PtSiS in Pca2₁ by HSE06 -> unit-cell parameter a 5.763 Å, cell length b 5.844 Å, length of lattice vector c 5.714 Å, theoretical density 8.809 g/cc, average nearest-neighbor distance ⟨dNN⟩ 2.261 Å
Ta₅Ga₆ in Cmmm, external pressure of 5 GPa by GGA-PBEsol -> DOS within ~0.4 eV of EF 0.430 states/eV per atom